Computed values

Task: estimate the r²SCAN result for Sn3ZnPd4Y2 in P-4m2.
Answer: computed Eg (with SOC) 0.00 eV

Task: estimate the r²SCAN result for ZrNbAu2Ge4 in P4mm.
Answer: computed Eg (with SOC) 0.00 eV

Q: What does r²SCAN give for Pt3Mg2Si in R-3m?
A: The computed Eg (with SOC) is 0.00 eV.

Task: estimate the r2SCAN+rVV10 result for Th2YCs3S6 in C2/m.
Answer: computed Eg (with SOC) 0.00 eV

Q: What does HSE give for La5BiTe5 in C2/m?
A: The computed Eg (with SOC) is 0.00 eV.

Q: What does r2SCAN+rVV10 give for Sn3P2Se6 in P-3?
A: The computed Eg (with SOC) is 0.00 eV.

Q: What does r²SCAN give for W2FeMgN4 in P2_1/m?
A: The computed Eg (with SOC) is 0.00 eV.

Q: What does r²SCAN give for Ga4IrY in Cmcm?
A: The computed Eg (with SOC) is 0.00 eV.

Q: What does r²SCAN give for SnTi4ON2 in P-6m2?
A: The computed Eg (with SOC) is 0.00 eV.

Q: What does r²SCAN give for WV3Zr2 in R-3m?
A: The computed Eg (with SOC) is 0.00 eV.

Q: What does r²SCAN give for Al3ZnIr4 in Pmmm?
A: The computed Eg (with SOC) is 0.00 eV.

Q: What does r²SCAN give for YbTl3 in Pm-3m?
A: The computed Eg (with SOC) is 0.00 eV.

Task: estimate the HSE result for Sn3Y5P in P6_3/mcm.
Answer: computed Eg (with SOC) 0.00 eV

Q: What does r2SCAN+rVV10 give for KEu2Cd2Sb3 in Pnma?
A: The computed Eg (with SOC) is 0.00 eV.

Task: estimate the r2SCAN+rVV10 result for Cr2KTe4 in P2/m.
Answer: computed Eg (with SOC) 0.00 eV

Task: estimate the r²SCAN result for WV6Si in Pm-3.
Answer: computed Eg (with SOC) 0.00 eV

Task: estimate the r²SCAN result for SnAg3 in P6_3/mmc.
Answer: computed Eg (with SOC) 0.00 eV
In the lab, SnAg3 (Pmmn) shows a band gap of 0 eV (a metal, no gap).

Q: What does r²SCAN give for AuCu14Ni in Amm2?
A: The computed Eg (with SOC) is 0.00 eV.

Q: What does HSE give for Ta2TiSe6 in C2/m?
A: The computed Eg (with SOC) is 0.00 eV.

Task: estimate the r²SCAN result for Pt2LaSb in Pnma.
Answer: computed Eg (with SOC) 0.00 eV

Q: What does r²SCAN give for SnCu5 in C2?
A: The computed Eg (with SOC) is 0.00 eV.
Experiment gives SnCu5 (phase not stated) a band gap of 0 eV (metallic, no gap).

Task: estimate the HSE result for La4BiSb2P in P2/m.
Answer: computed Eg (with SOC) 0.00 eV

Task: estimate the r²SCAN result for Y2Cu3AuAl4 in P-4m2.
Answer: computed Eg (with SOC) 0.00 eV

Q: What does r²SCAN give for BiGa2Zr5 in I4/mcm?
A: The computed Eg (with SOC) is 0.00 eV.